DFT results

harmonic transition-state theory on r2SCAN+rVV10//rev-vdW-DF2 predicts that the reaction AlF2I* → AlFI* + F* on Al/Co-terminated CoAl(110) (remark: the same calculation in rev-vdW-DF2 missed its lab check on barriers; a pose with a barely broken bond is lower; the slab's lower magnetic state isn't used) has a decadic logarithm of the forward rate coefficient in s⁻¹ at 200 °C of 7.6, a decadic logarithm of the forward rate coefficient in s⁻¹ at 300 °C of 8.5 and a decadic logarithm of the forward rate coefficient in s⁻¹ at 400 °C of 9.2. optB88-vdW//rev-vdW-DF2 predicts that chd adsorbed on Si-terminated TiSi(210) (axes b < c < a) (chd: 1,3-cyclohexadiene) (remark: the same calculation in rev-vdW-DF2 missed its lab check on binding energies) has an adsorption Gibbs free energy ΔG_ads(T, p) at T = 200 °C and p = 10 Pa, harmonic approximation of 0.18 eV, an adsorption Gibbs free energy ΔG_ads(T, p) at T = 300 °C and p = 10 Pa, harmonic approximation of 0.46 eV and an adsorption Gibbs free energy ΔG_ads(T, p) at T = 400 °C and p = 10 Pa, harmonic approximation of 0.74 eV.